First-principles data

crystal, symmetry, functional, remark, result
tetragonal WTiO5, I4mm, DFT (LDA), doubtful: it includes the strain energy of another functional's geometry, ΔHf -2.7 eV per atom
ScMo2Cr, P2/m, DFT-PBE, -, average volume per atom 16 Å³ per atom